Simulation summary

HSE06//r²SCAN+rVV10 run on rutile-type SnO₂(110) with an adsorbed coverage of 9.3 H per nm² on the initially bare surface, reaction 1/2 H2(g) → H(surface), 1.29 nm² supercell (remark: not checked against measurements; a rebuilt layer, which a real surface needn't reach; sensitive to the slab's thickness) finished: mean reaction energy (from zero up to this coverage) = -0.65 eV, mean reaction energy (from 6.2 per nm² up to this coverage) = -0.55 eV
r²SCAN+rVV10 run on Sr/Zr co-doped CaTiO₃ perovskite (1 Sr replacing Ca and 1 Zr replacing Ti per 8 f.u.), one SQS realization, zero-stress geometry, s.g. P1 (remark: not checked against measurements) finished: mean bond length of Ca = 2.476 Å, shortest bond of Ca = 2.302 Å, effective coordination number of Ca = 7.6, largest displacement of Ca from its ideal site = 0.30 Å, mean bond length of Sr = 2.602 Å, shortest bond of Sr = 2.412 Å
r2SCAN run on TiN (Fm-3m), free-standing 1.58 nm diameter [110] nanowire, 62 atoms per repeat, as Ti31N31 (remark: magnetic here, unlike the bulk, perhaps spuriously) finished: mean change in bond length on relaxing from the ideal cut = -1.0 %, largest distance between nuclei across the wire = 15.2 Å
HSE06 run on cubic Y2O3 (Ia-3), Hf on Y's site, charge 0, spin 1/2, on the Y site with 6 O at a mean 2.28 Å, about C1 symmetry, nucleus: Y with 6 O at 2.27 to 2.36 Å, 3.82 Å from the atom with the most spin (remark: hardly checked against measurements for such a metal; the orbital term is left out, and may be large; the isotropic part lacks core polarization) finished: principal ⁸⁹Y hyperfine value (smallest in size) = -27.6 MHz, principal ⁸⁹Y hyperfine value (middle in size) = -27.6 MHz, principal ⁸⁹Y hyperfine value (largest in size) = -31.7 MHz
PBEsol on r²SCAN geometries run on amorphous GeO₂ with one added La atom, defect charge 0, energetically preferred site of each cell, arithmetic mean over cells (remark: not checked against measurements; a learned potential made the glass; charge or spin leaves the guest in some cells) finished: solution energy (against bulk La) = -4.61 eV, solution energy (against a free La atom) = -9.36 eV
PBEsol ΔSCF on HSE06+D3(BJ) geometries run on 1L WS₂ covered by amorphous HfO₂, O atom (bonded to 2 Hf at 1.92 to 1.98 Å with an angle of 116°; 2.4 Å from the defect's centre; 1.2 Å into the amorphous HfO2 from the interface) at an O vacancy (charge +1; spin moment 1 μB; 3.2 Å into the amorphous HfO2 from the interface) in a stack (remark: atoms' shifts narrowly missed their lab check; one small model of the interface; the mean of any spin-split line) finished: core-level O 1s binding-energy shift (relative to the mean line inside the amorphous HfO2 without the defect) = -0.44 eV
rev-vdW-DF2//r²SCAN+rVV10 run on diamond (110) (H-terminated apart from the reacting site), reaction BH3(g) → BH2* + H* (dissociative adsorption) at two bonded surface atoms (bare C and bare C), 1.07 nm² supercell (remark: r2SCAN+rVV10 missed its lab check on barriers) finished: activation barrier (from the adsorbed state) = 0.09 eV, transition-state energy (relative to the separated reactants) = -1.40 eV, reverse barrier = 1.61 eV
PBEsol ΔSCF on r²SCAN+rVV10 geometries run on pristine Al(111), O atom (bonded to 3 Al of the surface) of reacted W(CO)6 (split into C6O5W (on Al) and O (on Al)), θ = 0.91 nm⁻² (remark: its lab check passed, but had no case like this; other products may be lower) finished: core-level O 1s binding energy (from the Fermi level, calibrated to one measured line) = 531.11 eV
DD-r²SCAN run on rutile GeO₂, Ge-site vanadium, M_tot = 1 μ_B at q = 0, M_tot = 2 μ_B at q = -1 (remark: such barriers missed their lab check, and real ones can be far lower) finished: classical capture barrier from the configuration-coordinate curves (electron capture at charge 0) = 0.32 eV, Marcus capture barrier (electron capture at charge 0) = 0.32 eV, classical capture barrier from the configuration-coordinate curves (hole capture at charge -1) = 1.13 eV, Marcus capture barrier (hole capture at charge -1) = 1.08 eV
PBEsol on HSE06 geometries run on 4H-SiC (#186), defect pair of Si-site Mg and C-site Cl, 4H polytype, charge 0, spin 1/2, on the hexagonal site of C and the quasi-cubic site of Si, about C1 symmetry, nucleus: Mg with 3 C at 2.02 to 2.03 Å and 1 Cl at 2.32 Å, part of the defect, 3.87 Å from the atom with the most spin (remark: the isotropic part lacks core polarization) finished: isotropic ²⁵Mg hyperfine coupling a = -0.01 MHz, axial ²⁵Mg hyperfine coupling b (A∥ = a + 2b) = -0.07 MHz
HSE06 run on hexagonal La2O3 (P-3m1), N on O's site next to Sr on La's site, charge +3, spin 1/2, on the O site with 4 La at a mean 2.39 Å, about C1 symmetry, nucleus: Sr with 7 O at 2.42 to 2.86 Å and 1 N at 2.66 Å, part of the defect, 2.66 Å from the atom with the most spin (remark: the isotropic part lacks core polarization) finished: isotropic ⁸⁷Sr hyperfine coupling a = -3.09 MHz, axial ⁸⁷Sr hyperfine coupling b (A∥ = a + 2b) = -0.46 MHz
r2SCAN run on NbN (#187), N-site Be finished: Bader charge of Be = 0.99 e, magnetic moment of Be = 0 μB, relaxation volume = 4.7 Å³, shortest Be-Nb distance = 2.27 Å, shortest Be-N distance = 2.90 Å
r²SCAN+rVV10 run on orthorhombic (Pca2_1) Hf₀.₅Zr₀.₅O₂(001) ferroelectric capacitor with Ti(0001) electrodes at zero bias, 8 cation planes thick, ordered alloy, hcp Ti strained to fit the film, abrupt single-domain model, polarization counted from cubic fluorite, planes counted from the interface that the polarization points away from (remark: not checked against measurements; the film became distorted at an interface) finished: mean cation Bader charge in cation plane 1 = 2.17 e, mean cation Bader charge in cation plane 2 = 2.67 e, mean cation Bader charge in cation plane 3 = 2.67 e, mean cation Bader charge in cation plane 4 = 2.67 e, mean cation Bader charge in cation plane 5 = 2.67 e, mean cation Bader charge in cation plane 6 = 2.63 e
r2SCAN run on amorphous GaZnO_x (Ga/Zn = 1/1), O atom (bonded to 2 Ga and 1 Zn; 3.05 Å from the defect) at an O vacancy (charge +2; the missing O was bonded to 1 Ga and 2 Zn; nearest metals Ga at 2.3 Å, Zn at 2.4 Å, Zn at 2.9 Å, Ga at 2.9 Å and Ga at 3.1 Å) (remark: not checked against measurements; a learned potential made the glass; without the cell's charged background, about 0.2 eV higher per unit of positive charge; with the core hole its sign may differ) finished: initial-state O 1s binding-energy shift (relative to its element's mean in the defect-free film) = 0.24 eV, initial-state O 1s binding-energy shift (relative to the same atom without the defect) = 0.39 eV
RPBE//rev-vdW-DF2 run on Co(acac)3 adsorbed on Si-terminated CoSi2(111) precovered with 4.0 I per nm², 1.49 nm² cell, acac: acetylacetonate (remark: the same calculation in rev-vdW-DF2 missed its lab check on clean surfaces) finished: adsorption energy (negative if bound) = 0.48 eV
r2SCAN run on Ge DB with Ge_2O backbonding near the HfO₂/Ge(001) interface, 0.4 Å into the Ge from interface 2, the lower (001) face of Ge against HfO2, total charge -1, reaction: Ge-H + H in a bond of the channel → bare Ge + H2 (remark: one path at one site in one model; the bonds that change differ from those named; may include a change elsewhere in the stack; an end point may not be fully relaxed; the products have a lower arrangement; not checked against measurements) finished: reverse barrier = 1.28 eV
r²SCAN-D4/SMD//B3LYP-D4 with 12 explicit outer waters run on anation of aqueous [GaBr(H₂O)₅]²⁺ by Br⁻ yielding [GaBr₂(H₂O)₄]⁺ + H₂O (remark: the same calculation in ωB97M-V/SMD missed its lab check; the method's mean absolute error on like measurements is 2.9 log units) finished: log10 of the binding constant at 25 °C = -5.1
transition-state theory with Eckart tunneling on PW6B95-D3(BJ)//ωB97X-D3(BJ) run on gas-phase reaction RuCp2 + Si(OH)(OSiH3)3 → RuCp(OH) + Si(OSiH3)3(cyclo[CHCHCHCHCH]), second reactant: a molecular model of a lone silanol; surface modeled: silica (remark: not checked against measurements; another of the model's groups binds in the highest saddle, which may lie too low) finished: log10 of the rate constant in cm³ molecule⁻¹ s⁻¹ (100 °C, high-pressure limit) = -57.8, log10 of the rate constant in cm³ molecule⁻¹ s⁻¹ (200 °C, high-pressure limit) = -48.0, log10 of the rate constant in cm³ molecule⁻¹ s⁻¹ (300 °C, high-pressure limit) = -42.4, log10 of the rate constant in cm³ molecule⁻¹ s⁻¹ (400 °C, high-pressure limit) = -38.6
r²SCAN+rVV10 run on Sb_3 cluster on the clean GaAs(110) surface, not reacted with the substrate (remark: this method missed its lab check) finished: energy of the heaped or upright form less the flat-lying form = 0.71 eV
CCSD(T)//ωB97X-D3(BJ) run on the gas-phase dissociative electron attachment e⁻ + GaMe2(OAc) → GaMe(OAc) + CH3⁻ (remark: not checked against measurements) finished: thermochemical threshold energy at 0 K = 3.33 eV
r²SCAN-D4/SMD//B3LYP-D4 run on the aqueous cleavage of the In-P bond of In(OH)2(H2O)-PH2 (a cluster model of InP) by OH⁻, 1 further explicit water, etchant at 1 mol/L, an alternative to the lowest path found, hydrolysis (remark: this method missed its lab check; the vibrations don't confirm a saddle; the metal has fewer neighbors than in many solids, so may react far more easily than its film; the metal may hold too few waters; with so few waters the barrier may be far off; ωB97M-V's barriers on metals are below measured ones) finished: Gibbs energy barrier at 25 °C (largest rise from the reactants or any minimum reached first) = 108.0 kJ/mol
r2SCAN run on amorphous GaZnO_x (Ga/Zn = 1/2), Zn atom (bonded to 3 O; to 4 O without the defect; 2.07 Å from the defect) at an O vacancy (charge 0; the missing O was bonded to 1 Ga and 2 Zn; nearest metals Ga at 1.5 Å, Zn at 1.5 Å, Zn at 2.1 Å, Ga at 3.2 Å and Zn at 3.4 Å) (remark: such values missed their lab check; a learned potential made the glass) finished: quadrupole coupling C_Q of ⁶⁷Zn = 26.1 MHz, field-gradient asymmetry η = 0.73
r²SCAN on HSE06 geometries run on β-Ga2O3 (C2/m), S on O's site, charge +1, spin 1/2, on the O site with 3 Ga at a mean 1.91 Å, about C1 symmetry, nucleus: Ga with 6 O at 1.92 to 2.06 Å, 3.25 Å from the atom with the most spin (remark: this charge is never the stable one) finished: quadrupole coupling eQVzz/h of ⁶⁹Ga = 8.07 MHz, net spin on the atom (in its Voronoi cell) = -0.003 electrons
HSE06 run on Cl_O defect in a-In-Zn-O (In/Zn = 1/1) (remark: a learned potential made the glass; not checked against measurements; some sites trap no further electrons; some of its traps are shallow in r2SCAN, and may ionise in a larger cell) finished: standard deviation over sites of the transition level (+1/-1) = 0.26 eV